Q: What does r2SCAN+D3(BJ)-ATM give for monoclinic Na₃Fr₂Cl₅ (C2/m, monoclinic)?
A: The me* is 0.38 m_0.

Q: What does PBEsol give for monoclinic BiLaLi₂Se₂S₂ (P2/m, monoclinic)?
A: The me* is 0.36 m_0.

Q: What does PBEsol give for monoclinic Cd₂MgSeTe₂ (Cm, monoclinic)?
A: The me* is 0.10 m_0.

Q: What does HSE06+D3(BJ) give for monoclinic GaInBr₆ (C2, monoclinic)?
A: The me* is 0.91 m_0.

Task: estimate the PBEsol result for hexagonal GaSr₃PO₃ (P6₃/mmc, hexagonal).
Answer: me* 0.19 m_0

Task: estimate the LDA result for rhombohedral InLuB₂O₆ (R-3, rhombohedral).
Answer: me* 0.57 m_0

Q: What does r²SCAN give for monoclinic HgAsOSe (C2, monoclinic) (remark: doubtful: it relaxed to a cell whose proportions differ from the given one's by over 8%)?
A: The me* is 1.08 m_0.

Task: estimate the SCAN+rVV10 result for monoclinic Mg₄TeS₃ (Cm, monoclinic).
Answer: me* 0.28 m_0